First-principles data

According to GGA-PBEsol, trigonal PdNiAgIn₂ (P3m1, No. 156) has a lowest optical phonon at the zone centre (negative if imaginary) of 85.47 cm⁻¹, a resistivity from phonons at 300 K (in the basal plane) of 8.911 μΩ cm, a resistivity from phonons at 300 K (along c) of 15.87 μΩ cm, an electron-phonon coupling constant λ of 0.371 and an electrons' mean free path at 300 K of 9.833 nm.